{"formula": "Co3RuO8", "sg": "Immm", "xc": "r²SCAN", "elongation of the equilibrium crystal habit": 1.14, "ECS flatness": 1.27, "percentage of total facet area from the dominant form in the equilibrium morphology [%]": 31, "mean specific surface energy of the Wulff polyhedron [J m-2]": 1.40, "formation energy E_f of 5 nm NPs [eV/atom]": -1.055, "sphericity Ψ of the equilibrium particle shape": 0.91}
{"formula": "ScSbS3", "sg": "P21/m", "xc": "r²SCAN", "B0 [GPa]": 25}
{"formula": "LiIrSn2", "sg": "Cmcm", "xc": "r²SCAN", "ΔHf [eV/atom]": -0.34}
{"formula": "ScAlCO", "sg": "P6_3mc", "xc": "derived from HSE06, and from the study of doping limits (r2SCAN+rVV10, against HSE06's band edges)", "energy difference between the n-type and p-type doping limits [eV]": 2.41}